We ran HSE06-D3(BJ) on r2SCAN+rVV10 geometries on a parallel bilayer of GaSe-type AlSe on PtSe2 midway between AbC AbbA and AbC BccB stacking (bottom-up stacking notation, uppercase anions, strained into a commensurate 1×1 cell) (remark: not checked against measurements; sensitive to the layer spacing, which this method didn't relax) and found that its energy relative to AbC AbbA stacking is 29.15 meV per unit cell.
We ran LDA on a bilayer of GaSe-type GaInSe2 (Se-Ga-In-Se from the bottom) on SnSe2 midway between AbC AbbA and AbC BccB stacking (sites lettered from the bottom, anions in capitals, strained to a common lattice) (remark: not checked against measurements) and found that its energy relative to AbC AbbA stacking is 27.24 meV per unit cell, its interlayer distance between facing atomic planes is 3.054 angstrom and its electrostatic potential step Δφ across the slab (vacuum above minus below) is -137.9 mV.